{"compound": "CH3CCH(ads) → CH3CC(ads) + H(ads) on the W(110) surface", "method": "optB88-vdW//rev-vdW-DF2", "remark": "the same calculation in rev-vdW-DF2 missed its lab check", "activation energy from the adsorbed reactant [eV]": 1.15, "apparent activation barrier, referenced to the gas-phase reactant [eV]": -3.08}
{"compound": "Ti substituting for W at the coincidence interface of tetragonal WSi2(110) with Ti-terminated TiN(111)", "system": "one solute atom per 0.71 nm², with TiN strained 1.2% and 0.4% to fit a 4:9 surface-cell match at 0.2° rotation", "method": "r2SCAN", "remark": "not checked against measurements; an idealized interface, with no sites tried inside the TiN; the conductor would break within itself first", "impurity segregation energy to the cleaved TiN face from substitutional solution in bulk WSi2 (negative favours segregation) [eV]": 1.98}
{"compound": "a-InGaZnO (In:Ga:Zn = 1:3:2)", "system": "Ga atom (bonded to 5 O; 3.73 Å from the defect) at an O vacancy with one H 2.5 Å away (charge -1; as H on metal; the missing O was bonded to 2 In, 1 Ga and 1 Zn; the metals nearest to the vacant site are In at 1.8 Å, In at 1.9 Å, Ga at 2.3 Å, Zn at 2.5 Å and Zn at 3.7 Å)", "method": "LAK on r2SCAN geometries", "remark": "such values missed their lab check; a learned potential made the glass; metals trap two of the electrons, and in HSE06 such forms are almost never as stable as charge +1", "NQCC C_Q for Ga-71 [MHz]": 19.4}
{"compound": "AlN (aluminium nitride)", "system": "H_{i}-Zn_{Al} associate, charge -1, spin 1/2, about Cs symmetry, nucleus: N with 3 Al at 1.84 to 1.88 Å, 1 Zn at 2.04 Å and 1 H at 2.07 Å, 2.07 Å from the atom with the most spin, mean of 2 alike", "method": "DD-PBE0 on HSE06 geometries", "remark": "this charge is never the stable one", "¹⁴N isotropic hyperfine coupling constant [MHz]": 17.8, "¹⁴N anisotropic hyperfine constant b (A∥ = a + 2b) [MHz]": 4.41, "Voronoi spin population of the atom [electrons]": 0.081}
{"compound": "freestanding (011)-oriented ZrO2 thin film 8 cation layers thick, cut from the ferroelectric orthorhombic Pca2_1 phase", "system": "polar c axis, 3 NH substituting for O per face in a 38 Å² surface cell", "method": "LDA on r2SCAN+rVV10 geometries", "remark": "not checked against measurements; includes the effect of the field from its faces' net charge; the bare film is only metastable", "total-energy change per substitution of NH for O on the bare film, with uptake of NH3 and release of H2O (negative when energetically favoured) [eV]": 0.924}
{"compound": "the reaction AlH2(CH2CHCH2)* → AlH(CH2CHCH2)* + H* on Al-terminated Ni2Al3(10-11)", "method": "r2SCAN+rVV10//rev-vdW-DF2", "remark": "the same calculation in rev-vdW-DF2 missed its lab check; the barrier may be too low, as DFT didn't follow the whole path", "activation energy from the adsorbed reactant [eV]": 0.71, "apparent activation barrier, referenced to the gas-phase reactant [eV]": -2.20}
{"compound": "transition state of the gas-phase ligand exchange Sc(Me-amd)3 + BH3 → ScH(Me-amd)2 + BH2N(C(CH3)(NCH3))(CH3)", "system": "singlet path, step 2 of 2; Me-amd: N,N'-dimethylacetamidinate", "method": "ωB97X-D3(BJ)", "magnitude of the imaginary vibrational frequency [cm⁻¹]": 114, "sum of Hirshfeld charges on the atoms of the first reactant [e]": 0.25}
{"compound": "Ir(111), with a quarter layer of O in fcc hollows (2×2)", "system": "F atom (in F2S; bonded to S; one of 2 alike) of reacted SF4 (split into F2OS (with O from the slab, on Ir) and 2 × F (on Ir)), coverage 0.98 per nm²", "method": "r2SCAN ΔSCF on r2SCAN+rVV10 geometries", "remark": "not checked against measurements; other products may be lower", "ΔEB(F 1s) + Φ(adsorbate-free surface), relative to the average over 4 F bonded to S in gaseous SF4 [eV]": -2.33, "initial-state part of the F 1s shift (relative to F bonded to S in gaseous SF4, a mean over 4 such atoms, after adding the adsorbate-free surface's work function) [eV]": 0.47, "final-state (screening) part of the F 1s shift (relative to F bonded to S in gaseous SF4, a mean over 4 such atoms, after adding the adsorbate-free surface's work function) [eV]": -2.80}
{"compound": "antimony-doped InAs (F-43m) with a dopant concentration of 5.6×10²⁰ atoms/cm³ (3.12% of the arsenic replaced)", "system": "without spin-orbit coupling, r2SCAN+rVV10 cell size and shape kept as before doping, periodically spaced neutral dopants", "method": "r2SCAN", "remark": "not checked against measurements", "doping-induced valence band edge shift (aligned at the host cores) [eV]": 0.033, "spectral weight PKm(k) of the valence band edge state [%]": 98, "Sb contribution to the valence band maximum [%]": 5.7, "host-core-aligned shift of the conduction band minimum (CBM) with doping [eV]": 0.043, "unfolded spectral weight of the conduction band minimum [%]": 99, "Sb contribution to the conduction band minimum [%]": 1.1}
{"compound": "monoclinic Hf0.25Zr0.75O2, space group P21/c, doped with strontium (6.25% of cation sites) and containing 3.12% compensating oxygen vacancies", "system": "cell and ions relaxed to zero stress, single Zr23Hf7Sr2O62 SQS cell", "method": "r2SCAN+rVV10", "density [g/cm3]": 6.650, "effective polar phonon frequency [cm⁻¹]": 336}
{"compound": "As-on-Al substitution close to the Al2O3/In0.5Ga0.5As(001) interface, In0.5Ga0.5As cation-terminated", "system": "1.5 Å into the amorphous Al2O3 from interface 1, the upper cation-terminated (001) face of In0.5Ga0.5As against Al2O3, at a site bonded to 4 O", "method": "TASK", "remark": "one site in one model; one charge is only metastable; not converged with the cell's size; the same calculation in HSE06 missed its lab check", "(0/-1) charge transition level above the VBM of In0.5Ga0.5As [eV]": 1.52}
{"compound": "amorphous In-Zn-O with In:Zn = 1:3", "system": "In atom (bonded to 5 O at 2.09 to 2.22 Å), melt-quench model no. 7, without defects", "method": "HSE06 on r2SCAN geometries", "remark": "such values missed their lab check, which had only other elements; a learned potential made the glass", "quadrupole coupling constant C_Q of ¹¹⁵In [MHz]": 156}
{"compound": "adsorbed Ag monomer on compressively strained Cu(111) (3%, biaxial)", "method": "PBEsol", "remark": "the same calculation in r2SCAN+rVV10 missed its lab check on metal adatoms", "adatom binding energy relative to the free atom (negative = bound) [eV]": -2.608}
{"compound": "a single Hf adatom at an A step (with a square microfacet) of Co(0001)", "method": "transition-state theory on RPBE", "remark": "the same calculation in r2SCAN+rVV10 missed its lab check on barriers; only a scale, as the barrier is under 3 kT", "terrace diffusion hop rate per path at 400 °C [s⁻¹]": 8.4e+10}
{"compound": "beta-trisilicon tetranitride", "system": "H_{i}-Va_{N} associate, 3-coordinate N site, mean N–Si bond length 1.74 Å, spin-only moments 1 μB (charge -1) and 0 μB (charge -2), charge -1 in a higher-lying local minimum", "method": "DD-r2SCAN", "remark": "one charge is never the lowest (negative U)", "(2−/−) charge transition level above the VBM [eV]": 3.98, "(2−/−) charge transition level below the CBM [eV]": 2.97}
{"compound": "thermal ALD process for CoSi2 with CoCl2 as the first precursor and Si2H6 as the second reactant on Co- and Si-co-terminated CoSi2(110)", "system": "doses: 10 Pa for 2 s then 100 Pa for 10 s, with 5 s purges", "method": "a mean-field microkinetic model on rev-vdW-DF2 (worse than guessing on published processes)", "remark": "this model missed its lab check; growth may be false or begin too cold, as the functionals may put it too far downhill; growth from the precursor alone may be false; some by-products' volatility is assumed; self-limited growth; the amount may depend on the film's assumed reach; growth may be false, as a reactant would probably just condense", "net per-cycle Co growth at 100 °C [atoms/nm²]": 22, "net per-cycle Si growth at 100 °C [atoms/nm²]": 43}